BaSrCu2Si2 (P-6m2); DFT-PBEsol; formation energy -0.32 eV per atom
TiRuSi (Pnma), +2% uniaxial strain along [010]; DFT (r2SCAN); energy relative to the unstrained cell 2.921 meV/atom; uniaxial stress, positive in tension 3.325 GPa
CoPt6In (P4/mmm), +0.5% biaxial strain in the (001) plane; DFT-PBEsol (remark: not the ground state); density of states within about 0.2 eV of the Fermi level 1.173 states/eV per atom; spin polarisation near the Fermi level -24.77 %; largest spin moment on one atom 2.073 μB; magnetocrystalline anisotropy (positive for an easy axis) 0.008 meV/atom; magnetocrystalline anisotropy per volume (positive for an easy axis) 0.083 MJ/m³; orbital moment of the most magnetic element 0.024 μB
Ga4PAsBiSb (Pm); PET-MAD-S 1.6 (machine-learned potential); formation energy -0.22 eV per atom
cubic gallium antimonide, -2.4% biaxial strain in the (001) plane, other dimensions held; DFT (LDA); lowest optical phonon at the zone centre (negative if imaginary) 245.0 cm⁻¹
theta-Al2Cu; DFT-PBEsol; density of states within about 0.2 eV of the Fermi level 0.342 states/eV per atom
Ca2OsBiO6 (R-3); DFT (r2SCAN) (remark: doubtful); hole mass (harmonic mean over directions) 1.853 m_e
BaTeF6 (C2/m); DFT-PBEsol; mean distance from the Ba site to its 6 nearest neighbours 2.578 Å
YAlCl6 (C2); HSE06+D3 (remark: doubtful); mean electron effective mass 1.22 electron masses
La2Pt3In3 (Amm2); DFT-PBEsol; volume 22.4 Å³ per atom
Na2Ta2Se3S (P3m1), +1% biaxial strain in the (0001) plane; MGGAC; mean electron effective mass 0.54 electron masses
In4AlP2Sb3 (C2), +1.8% shear strain between [001] and [010]; hybrid DFT (HSE06); mean electron effective mass 0.06 electron masses
CaTa7O9 (P4/mmm); DFT (r2SCAN); volume 12.5 Å³ per atom
Pd3NiCu2 (P4/mmm); vdW-DF-cx; net magnetic moment 0.22 μB per atom
AgAuS (P1), P1 order with 62% unlike pairs; PET-OMat-S+D3(BJ) (machine-learned potential); shear modulus (Hill average) 6.71 GPa; Young's modulus (Hill average) 19.11 GPa; highest zone-centre vibration of the computed cell 404.1 cm⁻¹; Poisson's ratio (Hill average) 0.424; longitudinal speed of sound in a polycrystal 2.471 km/s; transverse speed of sound in a polycrystal 0.897 km/s
zinc molybdate (ZnMoO4) (C2/c); DFT (r2SCAN); hole mass (harmonic mean over directions) 1.446 m_e